Within DFT (LDA), the (11-20) surface of TaN [P-6m2] (7.3 Å film) is found to have a DOS within ~0.2 eV of EF of 0.534 states/eV per atom.
Within DFT (LDA), ZrMo2S6 [Cm] is found to have a DOS within ~0.2 eV of EF of 0.609 states/eV per atom.
The (11-20) surface of HfMoN2 [P-6m2] (5.5 Å film) was studied in DFT (r2SCAN), where its DOS within ~0.2 eV of EF equals 0.242 states/eV per atom.
Within DFT-PBEsol, WTiGe [P-62m, No. 189] is found to have a DOS within ~0.2 eV of EF of 0.884 states/eV per atom, a GH of 73.89 GPa, a polycrystalline Young's modulus (Hill) of 197.7 GPa, a single-crystal elastic constant C11 of 312.6 GPa, a single-crystal elastic constant C12 of 186.1 GPa and a single-crystal elastic constant C13 of 145.5 GPa.
The (010) surface of VCoSi [Pnma] (8.8 Å film) was studied in DFT-PBE, where its DOS within ~0.2 eV of EF equals 1.199 states/eV per atom.
Within DFT (r2SCAN), ordered Zr0.5Ti0.5Si2 (010) [Amm2, No. 38] (thickness t = 5.4 Å) is found to have a DOS within ~0.2 eV of EF of 0.747 states/eV per atom.
Hf2V2CN3 [C2/m] was studied in DFT (r2SCAN), where its DOS within ~0.2 eV of EF equals 0.478 states/eV per atom.
Within PW91, a sheet of ZrSeTe [P3m1, No. 156] (number of layers: 3) is found to have a DOS within ~0.2 eV of EF of 0.253 states/eV per atom.